DFT results

Formula & Symmetry & Theory & Lowest Γ-point phonon frequency excluding acoustic modes (imaginary reported as negative) [cm⁻¹] \\
\hline
Ag$_{2}$BiSb & P-6m2 & SevenNet-0 (machine-learned potential) & 27.60 \\